{"compound": "COOH on MeCp-covered Ir(211) (MeCp coverage 1.6 nm⁻²)", "system": "1.82 nm² cell", "method": "rev-vdW-DF2", "shortest bond from adsorbate O to surface Ir [Å]": 2.15, "shortest bond from adsorbate C to surface Ir [Å]": 1.97, "longest O-C bond length within the adsorbate [Å]": 1.35, "O-H bond length within the adsorbate [Å]": 0.98}